Calculated properties

Crystal & Space group & System & Theory & Remark & Result \\
\hline
zinc-blende indium phosphide & F-43m & tungsten at the indium position, in its lowest form at each charge & DD-r²SCAN & - & relaxation volume ΔV_rel of the 0 charge state -9.7 Å3; slope of the defect formation energy versus biaxial strain in the (001) plane (tensile positive) for charge state 0 39 meV/%; slope of defect formation energy vs. axial tensile strain, uniaxial stress in the [110] direction, q = 0 19 meV/% \\
sinoite (disilicon dinitride oxide) & - & arsenic in an interstitial position, in the lowest form on its migration path & PBEsol & a rival form or path lies close; not checked against measurements & charge-state +1 relaxation volume, Fermi level pinned to the valence band edge 5.6 Å3; defect relaxation volume in charge state +1 at E_F = E_CBM 16.0 Å3 \\
wurtzite GaN & P63mc & Be on Ga's site next to P on N's site, in its lowest form at each charge & r2SCAN & not checked against measurements & charge-state +1 relaxation volume, Fermi level pinned to the valence band edge 7.3 Å3; defect relaxation volume in charge state +1 at E_F = E_CBM 13.0 Å3; formation energy shift per percent of tensile biaxial (001) strain, q = +1, at E_F = E_V -97 meV/%; strain derivative of the defect formation energy for uniaxial stress along [100] (tensile strain positive), charge state +1, E_F at the VBM, minimum over defect orientations -139 meV/%; maximum strain derivative of the defect formation energy over orientations, uniaxial tension along [100], charge state +1, Fermi level at the VBM 85 meV/% \\
c-boron arsenide & - & bromine in an interstitial position, in the lowest form on its migration path & HSE06 & not checked against measurements & charge-state +1 relaxation volume, Fermi level pinned to the valence band edge 28.5 Å3; defect relaxation volume in charge state +1 at E_F = E_CBM 27.4 Å3 \\
4H-silicon carbide & - & phosphorus at the silicon position adjacent to aluminum at the silicon position, in its lowest form at each charge & HSE06 & not checked against measurements & relaxation volume ΔV_rel of the 0 charge state 0.8 Å3; slope of the defect formation energy versus biaxial strain in the (001) plane (tensile positive) for charge state 0 -30 meV/%; lowest slope of formation energy vs. tensile strain among defect orientations, uniaxial stress along [100], charge 0 -19 meV/%; rate of change of the formation energy with uniaxial-stress tensile strain along [100], q = 0, highest value over orientations -8 meV/% \\
alpha-quartz silica & P3_221 & copper in an interstitial position adjacent to carbon at the oxygen position, in its lowest form at each charge & HSEsol & the spin is unsure; not checked against measurements & charge-state +1 relaxation volume, Fermi level pinned to the valence band edge 17.9 Å3; defect relaxation volume in charge state +1 at E_F = E_CBM 34.5 Å3 \\
tantalum diboride (TaB2) & P6/mmm & oxygen in an interstitial position, most stable site, O next to 2 B & r2SCAN & the real crystal is probably full of vacancies, unlike this ideal one; rough, from a coarse k-mesh & Ω_rel 13.0 Å3 \\
diamond (carbon) & - & beryllium on a lattice site adjacent to arsenic on a lattice site, in its lowest form at each charge & DD-r²SCAN & - & relaxation volume ΔV_rel of the 0 charge state 12.8 Å3; slope of the defect formation energy versus biaxial strain in the (001) plane (tensile positive) for charge state 0 -669 meV/%; lowest slope of formation energy vs. tensile strain among defect orientations, uniaxial stress along [110], charge 0 -406 meV/%; rate of change of the formation energy with uniaxial-stress tensile strain along [110], q = 0, highest value over orientations -256 meV/% \\
diamond cubic silicon & Fd-3m & nickel in an interstitial position adjacent to gallium on a lattice site, in its lowest form at each charge & r2SCAN & - & relaxation volume ΔV_rel of the 0 charge state 8.8 Å3; biaxial strain coefficient of the defect formation energy ((001) plane, tensile positive), lowest value over all orientations, charge state 0 -82 meV/%; biaxial strain coefficient of the defect formation energy ((001) plane, tensile positive), highest value over all orientations, charge state 0 -38 meV/%; lowest slope of formation energy vs. tensile strain among defect orientations, uniaxial stress along [110], charge 0 -54 meV/%; rate of change of the formation energy with uniaxial-stress tensile strain along [110], q = 0, highest value over orientations 19 meV/% \\
β-silicon nitride & P6_3/m & magnesium at the silicon position adjacent to aluminum at the silicon position, in its lowest form at each charge & DD-r²SCAN & not checked against measurements & charge-state -1 relaxation volume, Fermi level pinned to the valence band edge 10.8 Å3; defect relaxation volume in charge state -1 at E_F = E_CBM 8.6 Å3; formation energy shift per percent of tensile biaxial (001) strain, q = -1, at E_F = E_V -390 meV/%; strain derivative of the defect formation energy for uniaxial stress along [100] (tensile strain positive), charge state -1, E_F at the VBM, minimum over defect orientations -169 meV/%; maximum strain derivative of the defect formation energy over orientations, uniaxial tension along [100], charge state -1, Fermi level at the VBM -72 meV/% \\
HfZrO4 & Pc & Al on Zr's site next to F on O's site, an ordered alloy, in its lowest form at each charge & r2SCAN & not checked against measurements & charge-state -2 relaxation volume, Fermi level pinned to the valence band edge 2.5 Å3; defect relaxation volume in charge state -2 at E_F = E_CBM -1.7 Å3; formation energy shift per percent of tensile biaxial (001) strain, q = -2, at E_F = E_V 2 meV/%; rate of change of formation energy with axial tensile strain, stress applied along [100] only, charge -2, electron chemical potential at the valence band maximum 17 meV/% \\
zinc-blende GaAs & F-43m & Pd on Ga's site, in its lowest form at each charge & DD-r²SCAN & the spin is unsure & charge-state +1 relaxation volume, Fermi level pinned to the valence band edge 0.3 Å3; defect relaxation volume in charge state +1 at E_F = E_CBM 18.6 Å3; minimum dE_f/dε over defect orientations for biaxial tensile strain in the (001) plane, q = +1, E_F at the VBM -63 meV/%; upper bound over defect orientations of the formation energy change per unit tensile biaxial strain in the (001) plane, charge +1, Fermi level at VBM 29 meV/%; strain derivative of the defect formation energy for uniaxial stress along [110] (tensile strain positive), charge state +1, E_F at the VBM, minimum over defect orientations -31 meV/%; maximum strain derivative of the defect formation energy over orientations, uniaxial tension along [110], charge state +1, Fermi level at the VBM 14 meV/% \\
m-zirconia & - & silicon at the zirconium position adjacent to scandium at the zirconium position, in its lowest form at each charge & HSE06 & not checked against measurements & charge-state -1 relaxation volume, Fermi level pinned to the valence band edge 1.1 Å3; defect relaxation volume in charge state -1 at E_F = E_CBM 1.7 Å3; formation energy shift per percent of tensile biaxial (001) strain, q = -1, at E_F = E_V 103 meV/%; rate of change of formation energy with axial tensile strain, stress applied along [100] only, charge -1, electron chemical potential at the valence band maximum -3 meV/% \\
fcc nickel & - & tantalum-vacancy complex, in the lowest form on its migration path & PBEsol & the same calculation in RPBE missed its lab check & Ω_rel 2.0 Å3 \\
ferroelectric orthorhombic hafnium oxide & - & hydrogen in an interstitial position adjacent to scandium at the hafnium position, in its lowest form at each charge & r2SCAN & not checked against measurements & relaxation volume ΔV_rel of the 0 charge state 1.7 Å3; slope of the defect formation energy versus biaxial strain in the (001) plane (tensile positive) for charge state 0 -17 meV/%; slope of defect formation energy vs. axial tensile strain, uniaxial stress in the [100] direction, q = 0 -5 meV/% \\
HfSiO4 & I41/amd & La on Hf's site next to interstitial H, in its lowest form at each charge & HSE06 & not checked against measurements & charge-state +1 relaxation volume, Fermi level pinned to the valence band edge 18.9 Å3; defect relaxation volume in charge state +1 at E_F = E_CBM 22.9 Å3 \\
titanium disilicide (TiSi2) & Cmcm & one extra P atom, having taken the site of one Si, which it pushed off & r2SCAN & - & point-defect relaxation volume from a 216-site supercell calculation 20.9 Å3; separation between the defect atom and its nearest Si neighbour 2.23 Å \\
zirconium trialuminide (Al3Zr) & I4/mmm & zirconium vacancy adjacent to hydrogen in an interstitial position, D023 structure & r2SCAN & - & point-defect relaxation volume from a 200-site supercell calculation -5.5 Å3; separation between the defect atom and its nearest Al neighbour 2.07 Å; d(H–vac) 1.79 Å; Q_Bader(H), defect atom -0.92 e \\
wurtzite aluminum nitride & - & zinc at the aluminum position adjacent to zinc at the aluminum position, in its lowest form at each charge & r2SCAN & the spin is unsure; not checked against measurements & charge-state +1 relaxation volume, Fermi level pinned to the valence band edge 6.6 Å3; defect relaxation volume in charge state +1 at E_F = E_CBM 13.4 Å3; formation energy shift per percent of tensile biaxial (001) strain, q = +1, at E_F = E_V -114 meV/%; strain derivative of the defect formation energy for uniaxial stress along [100] (tensile strain positive), charge state +1, E_F at the VBM, minimum over defect orientations -66 meV/%; maximum strain derivative of the defect formation energy over orientations, uniaxial tension along [100], charge state +1, Fermi level at the VBM 10 meV/% \\
diamond-cubic germanium & Fd-3m & tin on a lattice site adjacent to sulfur on a lattice site, in its lowest form at each charge & DD-r²SCAN & - & relaxation volume ΔV_rel of the 0 charge state 13.0 Å3; biaxial strain coefficient of the defect formation energy ((001) plane, tensile positive), lowest value over all orientations, charge state 0 -92 meV/%; biaxial strain coefficient of the defect formation energy ((001) plane, tensile positive), highest value over all orientations, charge state 0 -50 meV/%; lowest slope of formation energy vs. tensile strain among defect orientations, uniaxial stress along [110], charge 0 -94 meV/%; rate of change of the formation energy with uniaxial-stress tensile strain along [110], q = 0, highest value over orientations 4 meV/% \\
Ni2Al3 & P-3m1 & aluminum vacancy adjacent to oxygen in an interstitial position, vacancy on the 2d Al site & r2SCAN & only metastable, as the same atoms are lower as a pair & point-defect relaxation volume from a 180-site supercell calculation 1.9 Å3; separation between the defect atom and its nearest Al neighbour 1.86 Å; d(O–vac) 1.86 Å; Q_Bader(O), defect atom -1.67 e \\
rock-salt magnesium oxide & - & magnesium vacancy adjacent to gallium at the magnesium position, in its lowest form at each charge & DD-r²SCAN & not checked against measurements & charge-state +1 relaxation volume, Fermi level pinned to the valence band edge 1.1 Å3; defect relaxation volume in charge state +1 at E_F = E_CBM 11.5 Å3 \\
zinc-blende CdTe & F-43m & Sn on Cd's site, in its lowest form at each charge & r2SCAN & not checked against measurements & relaxation volume ΔV_rel of the 0 charge state 20.3 Å3; slope of the defect formation energy versus biaxial strain in the (001) plane (tensile positive) for charge state 0 -33 meV/%; slope of defect formation energy vs. axial tensile strain, uniaxial stress in the [110] direction, q = 0 -17 meV/% \\
hexagonal lanthanum oxide & P-3m1 & hafnium at the lanthanum position adjacent to fluorine at the oxygen position, in its lowest form at each charge & HSE06 & not checked against measurements & charge-state -1 relaxation volume, Fermi level pinned to the valence band edge 3.1 Å3; defect relaxation volume in charge state -1 at E_F = E_CBM 2.3 Å3 \\